When a loss peak (mostly the O-H stretch of OH bonded to Hf; the lower in wavenumber of 2 such) in the infrared difference spectrum (after less before, reacting groups only, field normal to the surface, 20 cm-1 line width) of the step Hf-O-H* + AlMe3 → Hf-O-AlMe2* + CH4 (earlier: HfCl4 binds at O-H and loses Cl as HCl, then H2O replaces the grafted group's Cl with OH, releasing HCl (three times)) on α-cristobalite SiO2(101) with 4.9 single silanols per nm² (1.6 nm² cell) is calculated with r²SCAN+rVV10 (remark: not checked against measurements; the product may have lower forms), the IR int. loss (normalized per cell, height-matched single line) is 19 km/mol.